First-principles data

HSE06 run on Ti2N2S [Cmc21], (010) surface, 11.8 Å film finished: mean nearest-neighbour (NN) spacing = 1.929 Å, extent of the slab's atomic coordinates along the surface normal = 11.37 Å, closest atom–atom distance = 1.719 Å
r2SCAN run on ordered Hf0.5Ti0.5Ni [P21/m, #11], (100) face, t_film = 14.2 Å finished: mean nearest-neighbour (NN) spacing = 2.525 Å, extent of the slab's atomic coordinates along the surface normal = 12.10 Å, closest atom–atom distance = 2.452 Å